First-principles data

Crystal & Symmetry & Case & Method & Remark & Electron band mass [m_e] & measured \\
\hline
rock-salt NaF & Fm-3m & at 3 GPa & PBE & - & 0.56 & - \\
NaN3 & R-3m & +3% uniaxial strain along [11-20] & PBEsol+D3(BJ) & doubtful: the cells may differ in a second way, such as a distortion that only some of them made, so their differences needn't come from the stated change & 1.06 & - \\
rock-salt silver chloride & Fm-3m & - & optB88-vdW & - & 0.27 & electron mass 0.43 m_e (polaron) \\
rock-salt calcium oxide & Fm-3m & - & GLLB-SC & - & 0.63 & CaO (phase not stated): electron mass 0.5 m_e (700 K, Hall mobility) \\
LiI & Fm-3m & - & LDA & - & 0.57 & - \\
HfSiC$_{2}$ & R3m & - & GLLB-SC & doubtful & 0.52 & - \\
magnesium aluminate spinel & Fd-3m & -3% [001] uniaxial strain, lateral dimensions fixed & PBEsol & - & 0.38 & - \\
CsBr & Fm-3m & on the lattice of CsI & PBEsol & - & 0.41 & - \\
cubic aluminum phosphide & - & -0.5% (001) biaxial strain & PBE & - & 0.33 & - \\
CaCP2 & R-3m & - & PBEsol & doubtful & 0.23 & - \\
wurtzite zinc selenide & P6$_{3}$mc & - & mBJ & - & 0.20 & ZnSe (phase not stated): electron mass 0.145 m_e (single crystal, 1.5 K, polaron (cyclotron) mass, isotropic, cyclotron resonance) \\
BAlN2 & R-3m & - & PBE & - & 0.46 & - \\
cesium silver antimony chloride double perovskite & Fm-3m & +2.4% (111) biaxial strain & PBEsol & - & 0.35 & - \\
CaF$_{2}$ (calcium fluoride) & Fm-3m & under biaxial strain of -3% in the (001) plane, other dimensions fixed & PBE+D3(BJ) & - & 0.56 & - \\
wurtzite aluminum nitride & - & - & WC & - & 0.30 & - \\
cristobalite-type boron arsenate & - & - & PBE+D3(BJ) & - & 0.70 & - \\
ordered Cd$_{0.75}$Mg$_{0.25}$S & P-4m2 & - & PBEsol & - & 0.16 & - \\
BAlP$_{2}$ & P-4m2 & - & GLLB-SC & - & 0.36 & - \\
BN & F-43m & -0.5% biaxial strain in the (111) plane & PBEsol & - & 0.38 & - \\
antifluorite Rb2Se & Fm-3m & -2.25% biaxial strain in the (001) plane, other dimensions held & LDA & - & 0.30 & - \\
AgNCO & R3m & on the lattice of NaNCO & PBEsol & - & 0.68 & - \\
wurtzite CdSe & P63mc & at 1 GPa & rSCAN & - & 0.10 & CdSe (P63mc) at ambient pressure: electron mass 0.13 m_e (at Γ) \\
cubic CsSrCl3 & Pm-3m & - & PBEsol & - & 0.41 & - \\
Li3Sb & Fm-3m & +0.8% biaxial strain in the (001) plane & PBEsol+D3(BJ) & - & 0.36 & - \\